crystal  system  theory  result
the intermediate in the aqueous cleavage of the Y-O bond of Y(OH)2(H2O)-OY(OH)2(H2O) (a cluster model of Y2O3) by HF  3 further explicit waters, etchant at 1 mol/L, a path on which the metal first binds the new group; at this point: with the bond whole and a new group other than water on the metal  ωB97M-V/SMD//B3LYP-D4  Y-O Wiberg bond order (bond to the leaving group) 0.39
intermediate 2 of the aqueous YF₂(H₂O)-OY(OH)₂(H₂O) + H₃PO₄ reaction (Y-O bond breaking, cluster model of Y₂O₃)  3 further explicit waters, etchant at 1 mol/L, a path on which the metal first binds the new group; at this point: with the bond whole and a new group other than water on the metal  ωB97M-V/SMD//B3LYP-D4  Y-O Wiberg bond order (bond to the leaving group) 0.40; q_IAO(central Y) 1.38 e; IAO partial charge of the leaving oxygen atom -0.84 e